Simulation summary

DFT-r2SCAN gives F diffusion along the Σ5 (001) twist grain boundary in fcc Rh (remark: this method missed its lab check) a segregation energy from its most stable site in bulk Rh (negative if bound) of -1.37 eV.